Calculated properties

## SnGeO4 [Cmmm, No. 65], neutral fluorine interstitial defect (F_i), 24 atoms per supercell, pure elements as reference
GGA-PBEsol results
remark: doubtful: it includes the strain energy of another functional's geometry
formation energy E_f: 1.22 eV

## NbMoCN [P3m1, No. 156], neutral vacancy on the niobium sublattice (VNb), 36 atoms per supercell, pure elements as reference
RPBE results
remark: doubtful: it includes the strain energy of another functional's geometry
formation energy E_f: 1.36 eV

## Cd6S5Se [P3m1, No. 156], neutral vacancy on the cadmium sublattice (VCd) (site 6 of 6), 36 atoms per supercell, pure elements as reference
WC results
remark: doubtful: it includes the strain energy of another functional's geometry
formation energy E_f: 3.12 eV

## GeSi2N4 [P21/m, No. 11], neutral silicon on the germanium site (SiGe), 28 atoms per supercell, pure elements as reference
PET-OMat-S+D3(BJ) (machine-learned potential) results
formation energy E_f: -2.47 eV

## InGa2AlAs4 [R3m, No. 160], neutral vacancy on the arsenic sublattice (VAs) (next to 4 Ga), 32 atoms per supercell, pure elements as reference
PET-OMat-S+D3(BJ) (machine-learned potential) results
remark: doubtful
formation energy E_f: 3.02 eV

## CdNiO2 [R-3m], neutral Ni vacancy, 28-atom cell, from the pure elements
GGA-PBE results
remark: doubtful: it includes the strain energy of another functional's geometry
formation energy E_f: 1.06 eV

## Ta3NbC4 [R-3m], neutral Ta vacancy (site 1 of 2), 32-atom cell, from the pure elements
PET-OMAD-S (machine-learned potential) results
formation energy E_f: 4.52 eV

## HfSiC2 [R3m, No. 160], neutral carbon on the silicon site (CSi), 28 atoms per supercell, pure elements as reference
GGA-PBEsol results
formation energy E_f: 5.07 eV

## NbTaMo2 [I4/mmm, No. 139], neutral molybdenum on the tantalum site (MoTa), (001) biaxial strain ε = -3%, 32-atom cell, relative to the pure elements
DFT-LDA results
remark: doubtful: it includes the strain energy of another functional's geometry
formation energy E_f: 0.18 eV

## copper chromium disulfide [R3m, No. 160], neutral vacancy on the copper sublattice (VCu), 28 atoms per supercell, pure elements as reference
DFT-LDA results
remark: doubtful: it includes the strain energy of another functional's geometry
formation energy E_f: 0.24 eV

## LiBiTi2O6 [Pm, No. 6], neutral vacancy on the oxygen sublattice (VO) (next to 2 Ti), 30 atoms per supercell, pure elements as reference
SevenNet-0 (machine-learned potential) results
formation energy E_f: 5.11 eV

## Li2ZnOSe [P4/mmm], neutral Se-on-Zn antisite, 40-atom cell, from the pure elements
vdW-DF-cx results
remark: doubtful: it includes the strain energy of another functional's geometry
formation energy E_f: 2.46 eV

## niobium dioxide [I41/a, No. 88], neutral vacancy on the niobium sublattice (VNb), Nb-rich limit, 24-atom supercell
WC results
remark: doubtful: it includes the strain energy of another functional's geometry
formation energy E_f: 3.23 eV

## MgZnSn2O6 [R3, No. 146], neutral vacancy on the tin sublattice (VSn) (site 1 of 2), 40 atoms per supercell, pure elements as reference
DFT-LDA results
remark: doubtful: it includes the strain energy of another functional's geometry
formation energy E_f: 10.66 eV

## Li2RhGa [F-43m, No. 216], neutral vacancy on the gallium sublattice (VGa), 32 atoms per supercell, pure elements as reference
SCAN results
remark: doubtful: it includes the strain energy of another functional's geometry
formation energy E_f: 3.04 eV

## Al [Fm-3m], neutral Al vacancy, 27-atom cell, from the pure elements
r2SCAN meta-GGA results
remark: doubtful
formation energy E_f: 0.71 eV
experiment: Al (fcc, Fm-3m): vacancy formation energy = 0.66 eV (quenching)

## Ga4TeSe2S [P3m1, No. 156], neutral gallium on the selenium site (GaSe) (site 1 of 2), 32 atoms per supercell, pure elements as reference
MACE-MPA-0+D3(BJ) (machine-learned potential) results
formation energy E_f: 2.54 eV

## hexagonal close-packed palladium, neutral boron interstitial defect (B_i), 36 atoms per supercell, pure elements as reference
GGA-PBEsol results
formation energy E_f: -1.08 eV

## gamma-Ge3N4 [Fd-3m], neutral Ge vacancy (4-fold site), 28-atom cell, N-rich
GGA-PBE results
remark: doubtful: it includes the strain energy of another functional's geometry
formation energy E_f: 8.22 eV

## WSeTe, neutral vacancy on the tellurium sublattice (VTe) in a sheet, 36 atoms per supercell, pure elements as reference
GGA-PBE results
remark: doubtful: it includes the strain energy of another functional's geometry
formation energy E_f: 1.55 eV

## SC16 gallium arsenide [Pa-3, No. 205], neutral gallium on the arsenic site (GaAs), Ga-rich limit, 32-atom supercell
PBE+D4 results
remark: doubtful: it includes the strain energy of another functional's geometry
formation energy E_f: 0.69 eV

## dicopper antimonide [P4/nmm, No. 129], neutral vacancy on the copper sublattice (VCu) (12-fold site), Sb-rich limit, 24-atom supercell
GGA-PBEsol results
formation energy E_f: 0.43 eV

## Ge3C [R3m], neutral Ge vacancy (next to 1 C), 28-atom cell, Ge-rich
DFT-LDA results
remark: doubtful: it includes the strain energy of another functional's geometry
formation energy E_f: 0.21 eV

## In2Ga3AlSb6 [P3m1, No. 156], neutral vacancy on the indium sublattice (VIn) (site 2 of 2), 36 atoms per supercell, pure elements as reference
SevenNet-0 (machine-learned potential) results
formation energy E_f: 1.10 eV

## Hf3ZrC2N2 [I4/mmm, No. 139], neutral vacancy on the zirconium sublattice (VZr), 32 atoms per supercell, pure elements as reference
PET-OMat-S (machine-learned potential) results
formation energy E_f: 4.38 eV

## HfTa2C3 [P-3m1], neutral Ta vacancy, 24-atom cell, from the pure elements
WC results
remark: doubtful: it includes the strain energy of another functional's geometry
formation energy E_f: 6.03 eV

## GeSi4 [R3m, No. 160], neutral vacancy on the germanium sublattice (VGe) (site 2 of 2), Si-rich limit, 30-atom supercell
GGA-PBE results
remark: doubtful: it includes the strain energy of another functional's geometry
formation energy E_f: 3.22 eV

## t-zirconium dioxide, neutral vacancy on the zirconium sublattice (VZr), Zr-rich limit, 24-atom supercell
LAK results
remark: doubtful: it includes the strain energy of another functional's geometry
formation energy E_f: 16.71 eV

## Al2TaNbO8 [Cm, No. 8], neutral vacancy on the aluminum sublattice (VAl) (site 1 of 2), 36 atoms per supercell, pure elements as reference
DFT-LDA results
remark: doubtful: it includes the strain energy of another functional's geometry
formation energy E_f: 13.64 eV

## cubic calcium titanate, neutral vacancy on the calcium sublattice (VCa), 40 atoms per supercell, pure elements as reference
GGA-PBE results
remark: doubtful: it includes the strain energy of another functional's geometry
formation energy E_f: 7.96 eV

## hexagonal iron germanide [P6/mmm, No. 191], neutral vacancy on the germanium sublattice (VGe) (site 1 of 2), Ge-rich limit, 36-atom supercell
GGA-PBE results
formation energy E_f: 2.15 eV

## In2PAs [P-4m2, No. 115], neutral vacancy on the arsenic sublattice (VAs), 32 atoms per supercell, pure elements as reference
revPBE+D3(BJ) results
remark: doubtful: it includes the strain energy of another functional's geometry
formation energy E_f: 2.08 eV